[PBEsol] Mg3S5SeZn3 [Cm], neutral missing zinc atom (site 1 of 2), 36-atom supercell, referenced to the pure elements: defect formation energy = 4.24 eV
[PBEsol] CrPd3Au intermetallic [C2/c], (001) face, d_slab = 4.5 Å (remark: not the ground state): mean nearest-neighbour (NN) spacing = 2.647 Å, film thickness measured between the outermost atomic centers = 2.581 Å, shortest interatomic distance = 2.597 Å